DFT results

[r2SCAN meta-GGA] HP-KB₃O₅: mean K Bader volume = 19.6 Å³, mean B Bader volume = 1.3 Å³, mean O Bader volume = 13.9 Å³
[r2SCAN meta-GGA] Sc₅Co₂Ag (I4/mcm, tetragonal): ρλ along the worst axis = 28.1 ×10⁻¹⁶ Ω m², transport spin polarization = 26 %
[r2SCAN+U] AgMnF₅ (P1̄, triclinic): magnetisation μ_0M = 0.36 T, spin polarization at E_F = 100 %
[HSE06 hybrid DFT] RbAmO3 (Pm-3m): theoretical energy band gap = 2.40 eV
[r2SCAN meta-GGA] GdRh₂Si₂ (I4/mmm, tetragonal): mean Gd Bader volume = 16.5 Å³, mean Rh Bader volume = 18.7 Å³, mean Si Bader volume = 14.1 Å³
[r2SCAN+U] LiCeSnBr₆ (P3̄1c, trigonal): energy above the convex hull = 41 meV per atom, mass density = 4.23 g/cm³
[r2SCAN meta-GGA] MgFe₄Al₈ (I4/mmm, tetragonal) (remark: metallic, and in good metals electrons carry most of the heat): bulk-to-shear modulus ratio = 1.48, longitudinal sound velocity = 7.03 km s⁻¹, shear sound velocity = 4.19 km s⁻¹, average sound speed v_avg = 4.64 km s⁻¹, θ_D = 568 K, κ_L,min = 1.5 W m⁻¹ K⁻¹
[r2SCAN with spin–orbit coupling] Cs₃AlO₃ (P2₁/c, monoclinic): valence-band spin splitting = 0.00 meV, VB spin-splitting coefficient α = 0.00 eV Å, spin-orbit-induced spin splitting in the conduction band = 0.00 meV, spin-splitting strength α in the conduction band = 0.00 eV Å
[r2SCAN+rVV10] Sc4SnTe4 (C2/m), 119Sn Mössbauer spectrum: δ(Sn) relative to CaSnO₃ or SnO₂ = 1.92 mm/s, Sn quadrupole splitting = -0.21 mm/s, principal component of the electric field gradient at the tin site = 2.56 ×10²¹ V/m², Sn quadrupolar asymmetry parameter η_Q = 0.08
[r2SCAN meta-GGA] VCrRuGe (F-43m): density of states at the Fermi energy = 0.43 per eV per atom
[r2SCAN+U] CuSn(SO₄)₂ (P1̄, triclinic): Cu-site μ_spin magnitude (incl. SOC) = 0.78 μ_B
[r2SCAN meta-GGA] DyPt₄In₄ (P6₃/mmc, hexagonal): unscreened Drude plasma frequency ħω_p = 5.10 eV, lowest bare plasma energy over all polarisations = 2.88 eV, lowest plasmon energy = 12.52 eV, localized surface plasmon resonance quality factor −ε_1/ε_2 at 633 nm = 0.29, solar-weighted absorptance of an optically thick sample = 40 %, visible light transmission (VLT) through a 10 nm film = 31 %
[HSE06 hybrid DFT] C₉H₈Br₂O (P2₁/c, monoclinic): theoretical energy band gap = 4.78 eV
[r2SCAN+rVV10] Cs₂TlInBr₆ (P2₁/c, monoclinic): average volume per atom = 37.6 Å³ per atom
[r2SCAN+rVV10] PoCl3F (C2/m): E_form = -1.22 eV/atom
[r2SCAN meta-GGA] Ca₂NiSn₆ (Amm2, orthorhombic): mean Ca Bader volume = 15.1 Å³, mean Ni Bader volume = 17.8 Å³, mean Sn Bader volume = 31.2 Å³